{"formula": "α-Al2O3", "sg": "No. 167", "case": "Be_Al, charge -1, atom: Al with 6 O at 1.87 to 1.95 Å, 3.1 Å from the defect", "xc": "HSE06 ΔSCF on r2SCAN geometries", "remark": "such values missed their lab check, which had only other elements", "Al 2p binding energy shift with respect to the pristine bulk [eV]": -0.97}
{"formula": "AlN", "case": "Ge_Al–N_i center, charge 0, atom: Al with 5 N at 1.91 to 2.03 Å, 2.0 Å from the defect", "xc": "r2SCAN ΔSCF", "remark": "such values missed their lab check, which had only other elements", "Al 2p binding energy shift with respect to the pristine bulk [eV]": 0.11, "initial-state Al 2p binding-energy shift with respect to the pristine crystal [eV]": 0.18, "screening contribution to the Al 2p binding-energy shift with respect to the pristine crystal [eV]": -0.07}